Simulation summary

At the r2SCAN+U+rVV10 level, CsW3Br3Cl4 [P-31c, #163] shows a Cs phonon band center of 45 cm^-1, a W phonon band center of 183 cm^-1, a Br phonon band center of 103 cm^-1 and a Cl phonon band center of 213 cm^-1. According to r²SCAN, MoSi2-type Ti2Zn has a Ti phonon band center of 209 cm^-1 and a Zn phonon band center of 142 cm^-1. According to r²SCAN, Y3RuO7 [C2221, #20] has an Y phonon band center of 180 cm^-1, a Ru phonon band center of 262 cm^-1 and an O phonon band center of 417 cm^-1. According to r²SCAN, BaSiTeO6 [P312, #149] has a Ba phonon band center of 98 cm^-1, a Si phonon band center of 484 cm^-1, a Te phonon band center of 264 cm^-1 and an O phonon band center of 496 cm^-1. At the r²SCAN level, Co4Ni [I4/m, #87] shows a Co phonon band center of 198 cm^-1 and a Ni phonon band center of 201 cm^-1. According to r²SCAN, Ca2Al2SiO7 [P21, #4] has a Ca phonon band center of 194 cm^-1, an Al phonon band center of 491 cm^-1, a Si phonon band center of 597 cm^-1 and an O phonon band center of 485 cm^-1. At the r2SCAN+rVV10 level, C6H9N3S3 [P63/m, #176] shows a C phonon band center of 774 cm^-1, a H phonon band center of 1625 cm^-1, a N phonon band center of 684 cm^-1 and a S phonon band center of 302 cm^-1. At the r²SCAN level, Sm3Cu3Sb4 [I-43d, #220] shows a Sm phonon band center of 99 cm^-1, a Cu phonon band center of 148 cm^-1 and a Sb phonon band center of 123 cm^-1.